{"formula": "D022 VNi3", "sg": "I4/mmm", "case": "(100) surface, 8.7 Å film", "xc": "PBE", "remark": "doubtful: it includes the strain energy of another functional's geometry", "surface energy σ [J/m2]": 2.67}
{"formula": "D022-TiGa3", "sg": "I4/mmm", "case": "(100) surface, 3.8 Å film", "xc": "SevenNet-l3i5 (machine-learned potential)", "surface energy σ [J/m2]": 1.20}
{"formula": "ordered Zr0.2Ti0.8N", "sg": "I4/m", "case": "(001) facet, 8.6 Å thick film", "xc": "PW91", "remark": "doubtful: it includes the strain energy of another functional's geometry", "surface energy σ [J/m2]": 1.32}
{"formula": "fcc Fe", "sg": "Fm-3m", "case": "(001) facet, 5.2 Å thick film", "xc": "PBE", "remark": "not the ground state", "surface energy σ [J/m2]": 2.14, "measured": "Fe (γ, Fm-3m): mean surface energy 2.15 J/m² (high temperature, near melting point)"}
{"formula": "CsCd4As3", "sg": "R-3m", "case": "(11-20) surface, 11.2 Å film", "xc": "PET-OMAD-S (machine-learned potential)", "surface energy σ [J/m2]": 0.38}
{"formula": "ZnMg2O3", "sg": "C2/m", "case": "(100) facet, 6.4 Å thick film", "xc": "PBE", "surface energy σ [J/m2]": 0.75}
{"formula": "ZnBaPF", "sg": "P4/nmm", "case": "(100) facet, 4.2 Å thick film", "xc": "PBE", "surface energy σ [J/m2]": 0.56}
{"formula": "NbTiO4", "sg": "P-42_1m", "case": "(100) facet, 9.4 Å thick film", "xc": "PBE", "remark": "doubtful: it includes the strain energy of another functional's geometry", "surface energy σ [J/m2]": 0.66}
{"formula": "Al3GaInAs5", "sg": "Imm2", "case": "(100) facet, 8.1 Å thick film", "xc": "PBE+D3(BJ)", "remark": "doubtful: it includes the strain energy of another functional's geometry", "surface energy σ [J/m2]": 0.85}
{"formula": "wurtzite MgO", "sg": "P63mc", "case": "(11-20) surface, 6.6 Å film", "xc": "r2SCAN", "surface energy σ [J/m2]": 1.55, "measured": "MgO (Fm-3m): surface energy 1.2 J/m² (single crystal, solid-vapour)"}
{"formula": "HfZrO4", "sg": "Pc", "case": "(010) surface, 15.1 Å film", "xc": "MACE-MPA-0+D3(BJ) (machine-learned potential)", "surface energy σ [J/m2]": 1.92}
{"formula": "NiFeB", "sg": "Fmmm", "case": "(110) facet, 3.6 Å thick film", "xc": "PET-OMat-S (machine-learned potential)", "surface energy σ [J/m2]": 2.30}